Relaxed structures from a DFT study of interstitial O near the interface of amorphous Al2O3 on amorphous InGa3Zn2O8

They can include metastable forms and reference structures, such as a clean host or a free molecule. Learned potentials proposed many of the starting structures, and made any amorphous part.

A periodic cell (Al52Ga30In10O159Zn20, charge +2), relaxed in r2SCAN:
271
Lattice="11 0 0 0 11 0 0 0 25.3497" pbc="T T T"
Ga 8.364 3.853 0.197
O 7.865 9.373 0.229
O 0.288 9.89 0.281
In 2.516 3.885 0.417
Zn 7.574 0.337 0.715
Zn 3.603 0.662 0.687
O 5.588 7.157 0.68
Ga 9.587 9.085 0.922
Ga 5.541 5.21 0.967
Ga 3.423 7.309 1.029
O 8.941 5.418 1.135
O 5.782 3.192 1.203
O 3.679 5.437 1.191
In 10.97 6.169 1.234
O 1.508 7.706 1.217
O 8.999 2.772 1.576
O 2.982 2.28 1.674
Zn 10.947 2.855 1.673
O 3.297 10.078 1.73
O 0.372 0.973 1.769
Zn 1.441 9.703 1.902
O 8.988 10.55 2.127
O 6.277 0.36 2.184
O 0.761 4.461 2.333
O 9.854 7.779 2.317
Ga 6.033 2.102 2.619
Zn 8.284 6.397 2.708
O 6.001 5.506 2.808
O 3.935 7.785 2.804
O 7.243 7.986 3.055
Ga 10.286 0.37 3.16
Zn 8.718 3.664 3.21
Ga 5.623 7.276 3.381
In 7.285 9.998 3.443
Ga 2.803 2.001 3.452
Ga 3.852 9.852 3.451
O 0.375 9.821 3.603
O 4.63 2.547 3.857
O 7.281 2.494 3.931
Zn 4.719 4.573 3.859
O 0.924 6.709 3.909
Ga 10.689 8.069 3.947
O 2.87 0.337 4.137
Ga 1.235 4.809 4.083
O 8.765 5.232 4.237
O 9.995 1.856 4.29
Zn 2.76 7.138 4.322
O 5.424 9.726 4.383
O 1.743 2.952 4.579
O 3.097 5.221 4.716
O 8.654 10.678 4.897
O 2.962 8.898 5.047
Zn 1.606 10.332 5.127
Ga 8.285 1.517 5.183
O 5.241 7.213 5.223
Ga 5.471 2.457 5.547
O 5.889 4.276 5.598
O 10.013 7.999 5.63
Zn 10.731 2.859 5.841
O 0.485 4.688 5.836
O 6.619 1.116 6.046
Ga 4.631 8.852 5.978
In 7.825 4.935 6.079
Zn 4.8 5.827 6.403
O 8.703 2.865 6.518
In 2.415 3.88 6.536
Zn 10.72 6.335 6.555
O 4.054 2.502 6.749
In 9.105 9.565 6.659
O 0.546 10.316 6.68
O 4.516 10.473 6.973
O 7.074 9.16 7.191
O 0.966 2.458 7.431
O 9.091 5.784 7.408
Ga 6.293 10.815 7.364
O 1.264 7.084 7.491
Zn 1.526 0.588 7.768
O 3.554 5.187 7.755
O 6.255 5.851 7.779
O 4.244 8.064 7.783
Ga 0.826 8.788 7.769
O 8.919 0.23 8.009
Ga 4.461 1.944 8.443
In 8.152 2.108 8.482
O 10.101 8.946 8.538
O 6.173 1.234 8.64
Zn 2.805 6.842 8.737
Ga 3.874 9.819 8.665
In 6.193 7.839 8.778
O 3.178 0.766 8.911
O 2.041 9.567 8.868
Ga 5.112 4.985 9.005
Ga 0.388 2.757 9.206
Zn 8.928 5.207 9.19
O 9.655 3.293 9.416
O 4.465 3.347 9.637
O 5.534 9.773 9.563
O 0.28 0.89 9.677
Ga 9.688 10.828 9.712
O 1.632 3.976 9.807
O 7.033 4.532 9.757
O 4.693 6.485 9.996
O 7.794 7.377 9.991
Ga 9.527 7.944 9.988
O 7.118 3.231 10.168
O 10.103 6.258 10.339
Zn 1.938 0.077 10.382
O 8.307 0.894 10.505
Zn 6.357 0.256 10.559
O 2.014 7.015 10.623
Ga 3.066 3.352 10.85
O 9.903 9.47 11.039
In 0.772 5.425 11.178
O 3.018 9.815 11.308
O 2.451 1.769 11.542
In 9.089 2.57 11.627
Zn 7.842 6.298 11.725
Ga 4.43 6.416 11.822
O 10.972 3.509 11.931
Ga 2.182 8.334 11.927
O 5.332 1.036 12.018
O 3.528 4.705 12.034
O 8.345 4.52 12.223
O 6.096 6.9 12.41
Zn 3.707 0.159 12.528
O 10.29 1.095 12.842
Ga 1.073 1.555 12.822
Ga 9.88 9.107 12.887
O 3.481 7.499 13.002
O 8.521 7.837 12.951
O 0.653 8.337 13.052
O 0.603 5.632 13.286
Ga 6.178 1.898 13.369
O 1.982 0.068 13.489
Ga 6.767 8.243 13.54
O 8.025 2.13 13.583
O 6.005 3.713 13.625
Al 0.024 4.034 13.654
O 6.583 10.04 13.749
Zn 4.124 4.156 13.765
Al 7.847 4.093 13.858
O 1.274 2.865 14.072
Al 0.717 7.037 14.296
O 9.737 10.026 14.467
Ga 9.464 0.945 14.595
O 9.562 4.004 14.629
O 7.529 5.606 14.812
Al 3.757 7.508 14.845
O 4.234 5.713 15.016
O 5.523 1.375 15.075
O 5.802 7.622 15.087
O 3.396 9.317 15.079
Al 2.026 10.477 15.127
O 2.111 6.778 15.28
Al 6.497 10.861 15.28
O 10.364 7.275 15.363
O 3.319 3.43 15.485
Al 5.905 5.797 15.624
Al 1.475 2.505 15.845
Al 8.801 6.496 15.754
O 8.081 0.397 15.892
O 10.577 1.891 15.915
Al 2.586 5.121 15.889
O 2.333 0.954 16.031
Al 9.994 8.994 15.974
O 0.728 9.652 16.048
Al 4.825 2.7 16.149
O 8.304 8.222 16.093
O 0.896 4.275 16.166
Al 9.891 3.567 16.412
O 5.867 4.123 16.464
O 5.788 9.827 16.499
Al 6.632 8.23 16.725
Al 4.12 9.393 16.708
O 8.171 2.875 16.958
O 9.059 5.186 16.957
O 4.114 7.676 16.988
O 6.743 6.381 17.182
Al 7.382 4.417 17.362
Al 8.062 1.213 17.471
O 4.404 1.946 17.646
O 2.733 5.317 17.631
O 2.984 10.206 17.664
O 1.638 2.513 17.812
Al 1.231 9.625 17.774
Al 2.781 1.032 17.917
Al 2.972 6.994 18.142
O 10.27 9.102 18.097
O 10.396 3.456 18.236
Al 1.271 4.333 18.212
O 1.498 7.96 18.247
O 6.633 0.625 18.329
O 9.449 0.8 18.493
O 6.937 8.553 18.456
O 0.982 0.185 18.61
Al 0.019 1.792 18.562
O 0.218 5.733 18.605
Al 7.338 6.845 18.924
Al 10.842 7.441 18.932
Al 9.554 5.044 18.962
O 7.594 4.786 19.087
O 9.09 6.869 19.101
Al 5.232 1.572 19.198
Al 9.549 10.231 19.348
Al 6.481 10.083 19.363
O 3.505 0.951 19.667
O 4.847 9.349 19.699
O 3.574 6.82 19.776
O 1.961 4.242 20.02
O 6.05 2.919 20.128
O 6.066 6.457 20.105
O 8.048 10.051 20.242
O 0.549 1.873 20.282
Al 1.078 0.13 20.491
Al 6.242 4.706 20.514
O 5.808 0.466 20.621
O 2.228 9.74 20.609
O 9.858 4.691 20.69
O 0.275 7.484 20.676
Al 4.986 7.813 20.657
Al 3.901 10.508 20.684
Al 3.029 5.473 20.752
O 10.539 10.275 20.781
Al 1.41 3.035 21.215
O 4.449 4.609 21.38
Al 6.649 1.822 21.478
Al 0.123 5.784 21.55
Al 1.837 8.168 21.548
O 6.339 8.563 21.667
O 1.887 6.265 21.856
O 3.686 8.17 21.919
Al 7.707 9.573 21.918
O 8.332 2.329 21.961
O 7.267 4.871 22.03
Al 8.93 4.167 22.134
O 2.774 2.434 22.24
O 1.101 0.37 22.291
O 0.549 4.008 22.384
O 4.015 10.925 22.496
Al 10.719 10.162 22.61
Al 4.207 3.391 22.652
O 9.191 9.048 22.738
O 5.7 2.456 22.841
O 9.882 6.03 22.787
O 7.196 0.092 22.866
O 0.909 8.802 23.046
Al 2.572 0.816 23.05
O 5.09 6.387 23.421
Al 8.533 1.355 23.462
Al 6.672 5.757 23.45
Al 4.292 7.912 23.524
Al 5.468 10.812 23.545
Al 9.333 7.464 23.563
O 10.03 0.47 23.886
O 9.336 3.735 23.913
Al 0.101 3.967 24.055
O 7.66 7.106 24.053
O 5.468 9.142 24.155
O 4.101 3.501 24.415
O 2.165 0.548 24.708
O 2.958 7.993 24.664
Al 5.753 2.607 24.761
O 6.693 4.564 24.818
Al 1.134 8.376 24.799
O 5.176 0.873 24.916
O 7.582 1.928 24.86
O 0.976 5.165 24.994
O 10.344 7.695 25.004
O 0.572 2.595 25.075
Al 6.663 8.193 25.079
Al 0.453 0.747 25.233

A periodic cell (Al52Ga30In10O159Zn20, charge +2, net moment 2 μB), relaxed in r2SCAN:
271
Lattice="11 0 0 0 11 0 0 0 25.3497" pbc="T T T"
Ga 8.372 3.857 0.197
O 7.878 9.367 0.236
O 0.296 9.903 0.291
In 2.514 3.894 0.441
Zn 7.593 0.334 0.713
Zn 3.604 0.66 0.685
O 5.615 7.173 0.761
Ga 9.599 9.081 0.934
Ga 5.543 5.211 0.964
Ga 3.435 7.323 1.032
O 8.97 5.418 1.12
O 5.775 3.171 1.205
O 3.685 5.45 1.188
In 10.986 6.174 1.224
O 1.516 7.718 1.217
O 8.981 2.77 1.584
O 2.983 2.273 1.674
Zn 10.927 2.865 1.68
O 3.313 10.075 1.727
O 0.375 0.986 1.773
Zn 1.458 9.709 1.91
O 9.005 10.545 2.132
O 6.282 0.326 2.157
O 0.796 4.458 2.308
O 9.873 7.77 2.324
Ga 6.021 2.06 2.607
Zn 8.31 6.367 2.716
O 6.019 5.469 2.805
O 3.941 7.796 2.812
O 7.277 7.959 3.097
Ga 10.303 0.362 3.164
Zn 8.682 3.611 3.246
Ga 5.64 7.248 3.328
Ga 2.805 1.978 3.45
In 7.301 9.979 3.431
Ga 3.873 9.834 3.452
O 0.392 9.816 3.611
O 4.636 2.5 3.859
Zn 4.757 4.529 3.871
O 0.978 6.714 3.897
Ga 10.728 8.055 3.943
O 7.26 2.404 3.951
O 2.87 0.313 4.127
Ga 1.273 4.812 4.058
O 8.756 5.192 4.247
O 9.989 1.839 4.288
Zn 2.816 7.129 4.365
O 5.448 9.766 4.388
O 1.739 2.933 4.567
O 3.121 5.192 4.692
O 8.665 10.641 4.906
O 3.01 8.894 5.085
Zn 1.634 10.298 5.138
Ga 8.299 1.473 5.215
O 5.246 7.207 5.185
Ga 5.504 2.394 5.542
O 5.906 4.221 5.59
O 10.069 7.981 5.635
Zn 10.738 2.889 5.805
O 0.522 4.697 5.808
Ga 4.717 8.86 5.975
In 7.829 4.935 6.11
O 6.672 1.113 6.164
Zn 4.856 5.817 6.38
O 8.748 2.86 6.5
In 2.442 3.869 6.506
Zn 10.761 6.317 6.566
In 9.087 9.499 6.645
O 4.049 2.449 6.716
O 0.594 10.318 6.71
O 4.608 10.45 7.018
O 7.077 9.059 7.181
O 0.948 2.492 7.431
O 9.15 5.742 7.417
O 1.286 7.081 7.512
Ga 6.393 10.762 7.501
Zn 1.531 0.645 7.72
O 3.597 5.156 7.725
O 6.333 5.779 7.736
O 4.298 8.021 7.79
Ga 0.855 8.791 7.792
O 8.743 0.178 7.994
Ga 4.439 1.873 8.403
In 8.102 2.158 8.429
O 10.11 8.978 8.541
O 6.158 1.246 8.719
Zn 2.862 6.82 8.683
Ga 3.912 9.759 8.664
In 6.244 7.731 8.774
O 3.146 0.7 8.87
Ga 5.172 4.861 8.926
O 2.094 9.43 8.952
Ga 0.349 2.758 9.206
Zn 9.021 5.251 9.229
O 9.606 3.289 9.453
O 6.999 3.952 9.46
O 5.617 9.74 9.543
O 0.242 0.866 9.622
O 4.41 3.276 9.598
Ga 9.629 10.831 9.67
O 1.617 3.953 9.803
O 7.908 7.151 9.922
O 4.875 6.344 9.966
Ga 9.581 7.926 9.987
O 10.347 6.309 10.239
Zn 1.91 0.027 10.335
O 8.292 0.947 10.468
Zn 6.343 0.277 10.581
O 6.914 3.399 10.707
O 2.322 6.948 10.719
Ga 3.055 3.305 10.83
O 9.82 9.479 11.026
In 0.904 5.423 11.203
O 3.038 9.843 11.33
O 2.405 1.732 11.514
In 9.083 2.579 11.625
Ga 4.287 6.454 11.724
Zn 7.727 6.362 11.777
O 10.954 3.53 11.931
O 5.305 1.079 12.021
O 3.462 4.682 12.016
Ga 2.207 8.379 11.969
O 8.336 4.598 12.196
O 5.979 7.008 12.352
Zn 3.679 0.208 12.538
O 10.262 1.103 12.835
Ga 1.047 1.552 12.817
O 8.445 7.887 12.95
Ga 9.83 9.122 12.876
O 0.616 8.333 13.002
O 3.449 7.51 13.059
O 0.645 5.635 13.293
Ga 6.157 1.938 13.371
O 1.951 0.069 13.497
Ga 6.677 8.298 13.519
O 8.007 2.177 13.563
O 5.991 3.754 13.633
Al 0.021 4.049 13.647
Zn 4.114 4.216 13.748
O 6.538 10.095 13.747
Al 7.833 4.131 13.839
O 1.259 2.867 14.063
Al 0.72 7.058 14.28
O 9.722 10.046 14.454
Ga 9.449 0.968 14.592
O 9.549 4.045 14.609
O 7.51 5.638 14.8
Al 3.742 7.533 14.881
O 4.216 5.738 15.035
O 5.508 1.416 15.077
O 5.793 7.649 15.096
O 3.392 9.35 15.094
Al 2.019 10.498 15.141
O 2.086 6.809 15.309
O 10.348 7.298 15.322
Al 6.472 10.899 15.286
O 3.297 3.46 15.479
Al 5.893 5.824 15.629
Al 8.79 6.519 15.734
Al 1.461 2.526 15.837
O 8.064 0.43 15.883
O 10.557 1.919 15.903
Al 2.565 5.143 15.888
Al 9.984 9.013 15.948
O 2.32 0.98 16.031
O 0.711 9.67 16.049
Al 4.807 2.739 16.144
O 8.309 8.244 16.101
O 0.871 4.293 16.161
Al 9.883 3.6 16.403
O 5.857 4.154 16.47
O 5.785 9.852 16.509
Al 6.639 8.257 16.73
Al 4.116 9.422 16.726
O 9.057 5.22 16.948
O 8.165 2.905 16.952
O 4.094 7.699 16.974
O 6.742 6.405 17.184
Al 7.378 4.448 17.359
Al 8.052 1.242 17.469
O 4.391 1.971 17.636
O 2.707 5.336 17.632
O 2.959 10.227 17.661
O 1.617 2.53 17.808
Al 1.213 9.644 17.775
Al 2.768 1.055 17.911
Al 2.96 7.016 18.128
O 10.261 9.112 18.106
O 10.383 3.477 18.238
Al 1.252 4.345 18.216
O 6.627 0.65 18.333
O 1.479 7.973 18.251
O 9.442 0.82 18.486
O 6.949 8.573 18.461
O 0.964 0.202 18.615
Al 0.007 1.812 18.565
O 0.209 5.739 18.664
Al 7.337 6.865 18.935
Al 10.823 7.447 18.89
Al 9.539 5.043 18.992
O 7.6 4.8 19.087
O 9.092 6.881 19.147
Al 5.222 1.597 19.185
Al 6.476 10.095 19.374
Al 9.541 10.254 19.35
O 3.489 0.983 19.657
O 3.581 6.844 19.747
O 4.831 9.372 19.671
O 1.968 4.228 20.003
O 6.035 2.937 20.128
O 6.056 6.463 20.095
O 8.047 10.098 20.249
O 0.532 1.889 20.289
Al 1.077 0.148 20.491
Al 6.216 4.723 20.518
O 5.774 0.482 20.616
O 2.244 9.774 20.611
O 9.825 4.646 20.725
Al 3.03 5.483 20.679
O 0.272 7.512 20.699
Al 5.002 7.849 20.654
Al 3.926 10.548 20.671
O 10.557 10.247 20.773
Al 1.433 3.034 21.211
O 4.414 4.627 21.373
Al 6.612 1.827 21.48
Al 0.07 5.714 21.581
Al 1.89 8.262 21.589
O 1.804 6.337 21.71
O 6.333 8.568 21.658
O 3.69 8.153 21.929
Al 7.691 9.558 21.909
O 8.303 2.303 21.961
O 7.236 4.869 22.038
Al 8.855 4.105 22.133
O 2.784 2.432 22.237
O 1.092 0.389 22.289
O 0.62 4.053 22.389
O 4.011 10.921 22.495
Al 10.71 10.177 22.616
Al 4.197 3.418 22.666
O 9.19 9.05 22.727
O 5.693 2.486 22.843
O 9.888 6.066 22.804
O 7.174 0.077 22.868
Al 2.573 0.819 23.051
O 0.923 8.833 23.053
Al 8.502 1.314 23.459
Al 6.653 5.761 23.469
O 5.067 6.346 23.479
Al 4.311 7.882 23.529
Al 9.316 7.48 23.584
Al 5.456 10.778 23.557
O 10.018 0.463 23.88
O 9.338 3.744 23.89
Al 0.102 3.975 24.052
O 7.649 7.106 24.071
O 5.454 9.126 24.192
O 4.088 3.499 24.427
O 2.16 0.556 24.707
O 2.958 7.986 24.655
Al 5.744 2.601 24.765
O 6.703 4.557 24.832
Al 1.143 8.393 24.81
O 5.167 0.871 24.901
O 7.583 1.921 24.855
O 0.986 5.172 24.98
O 10.352 7.714 25.006
O 0.55 2.599 25.073
Al 6.659 8.19 25.111
Al 0.454 0.755 25.242

A periodic cell (Al52Ga30In10O159Zn20, charge +2), relaxed in r2SCAN:
271
Lattice="11 0 0 0 11 0 0 0 25.3497" pbc="T T T"
Ga 8.353 3.849 0.21
O 7.864 9.361 0.218
O 0.278 9.87 0.267
In 2.5 3.874 0.428
Zn 7.569 0.317 0.725
Zn 3.591 0.672 0.697
O 5.579 7.144 0.663
Ga 9.578 9.058 0.93
Ga 5.531 5.198 0.967
Ga 3.402 7.293 1.023
O 5.781 3.18 1.213
O 3.67 5.428 1.185
O 8.914 5.407 1.183
O 1.493 7.691 1.208
In 10.959 6.152 1.265
O 8.994 2.783 1.595
O 0.375 0.951 1.726
O 2.978 2.285 1.698
Zn 10.942 2.832 1.696
O 3.292 10.093 1.738
Zn 1.445 9.675 1.885
O 8.978 10.519 2.131
O 6.276 0.343 2.19
O 9.842 7.755 2.334
O 0.754 4.438 2.357
Ga 6.031 2.084 2.63
O 6.001 5.512 2.795
Zn 8.273 6.384 2.791
O 3.92 7.797 2.778
Ga 10.31 0.333 3.112
O 7.223 7.989 3.054
Zn 8.698 3.682 3.232
Ga 5.601 7.279 3.358
Ga 2.814 2.009 3.48
Ga 3.839 9.863 3.463
In 7.276 9.994 3.478
O 0.377 9.791 3.582
O 4.644 2.533 3.881
O 7.291 2.462 3.93
Zn 4.742 4.568 3.866
O 0.946 6.7 3.885
Ga 10.698 8.045 3.96
O 2.841 0.34 4.138
Ga 1.254 4.811 4.103
O 10.046 1.803 4.213
O 8.729 5.212 4.313
Zn 2.786 7.128 4.334
O 5.405 9.764 4.413
O 1.737 2.937 4.619
O 3.104 5.198 4.699
O 8.636 10.648 4.945
O 2.93 8.912 5.03
Ga 8.353 1.501 5.147
Zn 1.571 10.341 5.123
O 5.133 7.237 5.176
Ga 5.503 2.488 5.578
O 5.904 4.305 5.568
O 10.02 7.958 5.636
Zn 10.816 2.812 5.795
O 0.527 4.691 5.867
Ga 4.574 8.863 5.998
O 6.696 1.204 6.135
In 7.834 4.864 6.223
O 8.891 2.793 6.428
Zn 4.829 5.849 6.39
In 2.451 3.865 6.576
Zn 10.75 6.322 6.609
In 9.134 9.538 6.707
O 0.536 10.297 6.683
O 4.09 2.482 6.777
O 4.504 10.484 6.984
O 7.085 9.195 7.226
Ga 6.279 10.827 7.324
O 1.36 7.062 7.443
O 0.999 2.429 7.46
O 9.174 5.715 7.491
O 6.263 6.074 7.701
Zn 1.557 0.559 7.784
O 3.636 5.156 7.753
O 4.196 8.103 7.798
Ga 0.868 8.755 7.762
O 9.006 0.17 8.121
O 6.882 3.698 8.182
In 8.171 2.052 8.373
Ga 4.536 1.961 8.484
O 10.137 8.748 8.45
O 6.176 1.107 8.719
Zn 2.887 6.796 8.729
Ga 3.869 9.845 8.704
In 6.188 7.883 8.813
O 3.218 0.794 8.946
O 2.014 9.645 8.85
Ga 5.28 4.96 8.953
Ga 0.375 2.762 9.213
Zn 8.909 5.167 9.295
O 9.617 3.23 9.462
O 7.097 4.309 9.53
O 4.527 3.357 9.683
O 5.462 9.696 9.691
O 0.274 0.936 9.789
O 1.63 3.987 9.799
Ga 9.658 10.944 9.865
O 4.74 6.429 9.98
O 7.799 7.372 10.013
Ga 9.529 7.928 9.954
Zn 1.952 0.133 10.397
O 10.097 6.254 10.413
Zn 6.311 0.228 10.578
O 8.236 1.007 10.551
O 2.045 7.034 10.597
Ga 3.09 3.375 10.826
O 9.87 9.48 11.016
In 0.812 5.443 11.183
O 2.998 9.844 11.315
O 2.471 1.809 11.566
In 9.123 2.599 11.652
Zn 7.86 6.332 11.745
Ga 4.435 6.417 11.798
Ga 2.188 8.348 11.911
O 5.327 1.046 12.044
O 10.981 3.552 11.954
O 3.495 4.73 12.038
O 8.236 4.484 12.154
O 6.092 6.906 12.421
Zn 3.698 0.182 12.539
O 10.293 1.109 12.832
Ga 1.077 1.582 12.817
Ga 9.876 9.112 12.876
O 3.482 7.508 12.987
O 8.519 7.85 12.976
O 0.65 8.354 13.035
O 0.638 5.657 13.296
Ga 6.181 1.891 13.394
O 1.972 0.089 13.497
Ga 6.756 8.257 13.54
O 8.027 2.14 13.616
O 5.983 3.704 13.646
Al 0.048 4.068 13.674
Al 7.825 4.103 13.835
Zn 4.102 4.158 13.755
O 6.581 10.053 13.762
O 1.277 2.878 14.08
Al 0.725 7.068 14.295
O 9.733 10.042 14.453
Ga 9.455 0.959 14.59
O 9.556 4.045 14.605
O 7.516 5.614 14.799
Al 3.757 7.518 14.825
O 4.223 5.721 15.01
O 5.524 1.377 15.101
O 5.788 7.63 15.088
O 3.389 9.325 15.08
Al 2.019 10.488 15.128
O 2.113 6.805 15.29
Al 6.497 10.864 15.297
O 10.361 7.292 15.351
O 3.31 3.44 15.494
Al 5.894 5.803 15.617
Al 8.799 6.504 15.73
Al 1.474 2.517 15.848
O 8.086 0.391 15.905
O 10.566 1.911 15.903
Al 2.584 5.139 15.886
O 2.325 0.961 16.039
Al 9.979 9.009 15.959
O 0.717 9.664 16.047
O 8.296 8.226 16.089
Al 4.819 2.71 16.153
O 0.887 4.29 16.159
Al 9.881 3.583 16.398
O 5.857 4.135 16.467
O 5.781 9.831 16.51
Al 6.621 8.231 16.726
Al 4.112 9.396 16.709
O 9.054 5.2 16.946
O 8.165 2.887 16.95
O 4.12 7.684 17.005
O 6.735 6.386 17.179
Al 7.375 4.43 17.354
Al 8.06 1.226 17.472
O 2.724 5.326 17.632
O 4.396 1.959 17.653
O 2.977 10.212 17.667
O 1.629 2.524 17.814
Al 1.221 9.633 17.772
Al 2.775 1.04 17.919
Al 2.966 7.003 18.142
O 10.263 9.111 18.102
O 10.388 3.466 18.23
Al 1.263 4.341 18.209
O 1.491 7.968 18.248
O 6.629 0.636 18.331
O 9.444 0.812 18.5
O 6.934 8.557 18.457
O 0.976 0.193 18.612
Al 0.012 1.804 18.565
O 0.21 5.741 18.608
Al 7.331 6.848 18.92
Al 10.833 7.45 18.928
Al 9.546 5.047 18.959
O 7.59 4.791 19.082
O 9.084 6.872 19.105
Al 5.227 1.581 19.2
Al 9.542 10.24 19.349
Al 6.478 10.091 19.358
O 3.498 0.956 19.67
O 4.846 9.353 19.706
O 3.566 6.823 19.779
O 1.951 4.247 20.023
O 6.045 2.925 20.133
O 6.06 6.459 20.104
O 8.04 10.056 20.244
O 0.541 1.877 20.287
Al 1.073 0.133 20.491
Al 6.24 4.709 20.513
O 5.802 0.472 20.622
O 2.226 9.742 20.612
O 9.851 4.689 20.687
O 0.269 7.483 20.673
Al 4.978 7.813 20.657
Al 3.898 10.515 20.685
Al 3.023 5.474 20.752
O 10.534 10.276 20.781
Al 1.402 3.04 21.22
O 4.441 4.612 21.388
Al 6.643 1.828 21.482
Al 0.114 5.782 21.546
Al 1.832 8.169 21.548
O 6.333 8.56 21.669
O 1.877 6.267 21.854
O 3.681 8.164 21.922
Al 7.701 9.574 21.918
O 8.326 2.331 21.973
O 7.261 4.87 22.031
Al 8.928 4.173 22.142
O 2.766 2.437 22.242
O 1.098 0.365 22.292
O 0.536 4.011 22.389
O 4.011 10.925 22.497
Al 10.712 10.158 22.61
Al 4.2 3.391 22.662
O 9.183 9.044 22.736
O 5.694 2.456 22.848
O 9.866 6.031 22.774
O 7.187 0.089 22.869
O 0.896 8.792 23.042
Al 2.569 0.817 23.05
O 5.082 6.383 23.423
Al 8.523 1.345 23.466
Al 6.665 5.747 23.454
Al 4.283 7.91 23.529
Al 9.322 7.461 23.562
Al 5.461 10.81 23.55
O 10.025 0.466 23.878
O 9.327 3.752 23.928
Al 0.093 3.966 24.065
O 7.652 7.096 24.052
O 5.462 9.137 24.154
O 4.092 3.494 24.424
O 2.166 0.546 24.707
O 2.945 7.985 24.66
Al 5.747 2.6 24.771
O 6.683 4.554 24.82
Al 1.115 8.356 24.795
O 5.168 0.87 24.921
O 7.582 1.917 24.871
O 0.96 5.165 25.01
O 10.328 7.671 25.009
O 0.57 2.591 25.073
Al 6.658 8.187 25.078
Al 0.45 0.736 25.219
